Calculated properties

ScMo$_2$AlIn$_3$ [Cmmm, #65], Cmmm order with 50% unlike pairs by DFT-PBEsol → electronic density of states near the Fermi level (within about 0.4 eV) 0.567 states/eV per atom, Voigt–Reuss–Hill shear modulus 63.16 GPa, aggregate Young's modulus Y (VRH) 162.7 GPa, max. Γ phonon freq. (computed cell) 311.5 cm⁻¹, ΔE relative to the Fmm2 configuration -0.794 meV per atom, polycrystalline Poisson's ratio ν (Hill average) 0.288